Calculated properties

Compound, Space group, Case, Theory, Result
Al3 Ga1 O6, "R3, no. 146", "Si substituting for Al (SiAl) (site 1 of 3), 1 of 12 replaced", DFT-PBEsol, ΔE_sub 4.14 eV
TaWTe3S, -, sheet, DFT (r2SCAN), calculated bandgap energy 0.00 eV